With r2SCAN, we obtain for SnRh6La2B in R-3m a La 5d partial density of states at the Fermi level per eV per La atom of 0.20, a La 4f partial density of states at the Fermi level per eV per La atom of 0.047, a Rh 4d partial density of states at the Fermi level per eV per Rh atom of 0.80, a Sn 5s partial density of states at the Fermi level per eV per Sn atom of 0.018, a Sn 5p partial density of states at the Fermi level per eV per Sn atom of 0.25 and a B 2p partial density of states at the Fermi level per eV per B atom of 0.24.
With r2SCAN, we obtain for Sr3UO14Te4 in C2/c an elastic tensor component C44 of 25.6 GPa, an elastic tensor component C55 of 17.2 GPa, an elastic tensor component C66 of 27.7 GPa, an elastic tensor component C15 of -12.7 GPa, an elastic tensor component C25 of -4.5 GPa and an elastic tensor component C35 of -6.3 GPa.
Calculations on TiTl2CsBr6 in C2/m with r2SCAN+U+rVV10 yield a conduction-band effective mass 3° off the bc-plane normal of 10 m_0, an electron effective mass me* at 3° from c of 16 m_0 and a b-axis electron effective mass of 24 m_0.
Calculations on ordered Hf0.4Zr0.6 in C2/c with r2SCAN yield a L* of 83, a CIELAB red-green coordinate a* of -2, a b* coordinate in CIELAB colour space of 2 and a chroma (C*ab) of 3.
With r2SCAN, we obtain for VCrMn2Se6 in R3 a main component Vzz of the EFG tensor at Cr of 0.31 ×10²¹ V/m², an EFG asymmetry parameter η at the Cr site of 0.00, a magnitude of e²qQ/h at the Cr site of 1.12 MHz, a maximum chromium nuclear quadrupole resonance (NQR) frequency of 0.559 MHz, a main component Vzz of the EFG tensor at V of 0.82 ×10²¹ V/m² and an EFG asymmetry parameter η at the V site of 0.00.
Calculations on YScNiCu in Amm2 with r2SCAN yield a density of electronic states at εF of 0.63 per eV per atom.
Calculations on Y4CuAu3 in Pmm2 with r2SCAN yield an average Bader volume per Y atom of 16.5 Å³, an average Bader volume per Cu atom of 25.7 Å³ and an average Bader volume per Au atom of 31.6 Å³.
With r2SCAN, we obtain for BiMg2N in R-3m an ε′(633 nm) of 0.67 and an ε2 at 633 nm of 1.9.
With r2SCAN, we obtain for Zr13Sc3 in Amm2 a per-atom electron population of the occupied Sc(3d) states of 1.8, a scandium 3d band centre (filled states only, Fermi level at zero) of -1.17 eV, a per-atom electron population of the occupied Zr(4d) states of 3.1 and a zirconium 4d band centre (filled states only, Fermi level at zero) of -1.33 eV.
With r2SCAN+U, we obtain for NpNaRb2O4 in P2/m an on-site magnetic moment m_Np of 1.75 Bohr magnetons.
Calculations on C11H14ClNO2 in P21 with r2SCAN+rVV10 yield an elastic tensor component C46 of 0.3 GPa.
Calculations on HfCaLi2F8 in I-4 with r2SCAN yield a magnitude of e²qQ/h at the Hf site of 410 MHz and a maximum hafnium nuclear quadrupole resonance (NQR) frequency of 87.8 MHz.
Calculations on Na3SmDy2S6 in C2/m with r2SCAN yield a me* of 0.55 m_0.
With r2SCAN, we obtain for AuMgGd in P-62m a worst-axis ρ0λ of 35.0 ×10⁻¹⁶ Ω m².
With r2SCAN+rVV10, we obtain for C14H8Cl4K2O5 in C2/c a per-atom electron population of the occupied O(2p) states of 4.8, a band center ε_2p − E_VBM of occupied O states of -2.77 eV, a per-atom electron population of the occupied Cl(3p) states of 5.1 and a band center ε_3p − E_VBM of occupied Cl states of -3.01 eV.
With r2SCAN+U+rVV10, we obtain for VCu2Rb3Cl9 in P-3m1 a formation enthalpy of -1.57 eV atom⁻¹.
With r2SCAN, we obtain for LaGaTeO6 in P-31c a bulk/shear modulus ratio of 2.44, a longitudinal elastic wave velocity (vl) of 6.15 km s⁻¹, a transverse sound velocity of 3.17 km s⁻¹, an average elastic wave velocity vm of 3.55 km s⁻¹, a Debye characteristic temperature of 445 K and a minimum phonon thermal conductivity of 1.2 W/(m·K).
Calculations on PuI2F in R3m with r2SCAN+rVV10 yield an atomic volume of 29.7 A^3/atom.
With r2SCAN, we obtain for AgRhYCa in P4mm a density of electronic states at εF of 0.62 per eV per atom.
With r2SCAN, we obtain for ScNi2B2 in I4/mmm a C_abs/V of a small sphere in water (400–700 nm) of 21 μm²/μm³ and a C_abs/V of a small sphere in water (700–1350 nm) of 3.7 μm²/μm³.
Calculations on CuAgOS in P21/m with HSE06 yield a calculated VBM–CBM gap of 0.00 eV.
Calculations on MoYBa2O6 in P21/c with r2SCAN+U shifted to the HSE06 gap yield a calculated E_onset − Eg of 0.68 eV, an E_onset (direct absorption, α = 10/μm) of 1.82 eV, a 589 nm absorption coefficient due to k-conserving transitions of 4.0 per μm and an ideal solar cell efficiency η (thickness L = 0.5 μm, direct absorption) of 10.0 %.
With r2SCAN, we obtain for IrTi4Hf in C2/m a modulus of rigidity of 72.0 GPa, an elastic modulus of 185 GPa, a Poisson coefficient of 0.28, a ρ_calc of 9.09 g/cm3, a K of 141 GPa and a universal anisotropy of 0.16.
Calculations on Ba2BiCuO6 in I4/mmm with r2SCAN yield an average Bader volume per Ba atom of 22.0 Å³, an average Bader volume per Bi atom of 12.2 Å³, an average Bader volume per Cu atom of 8.2 Å³ and an average Bader volume per O atom of 12.9 Å³.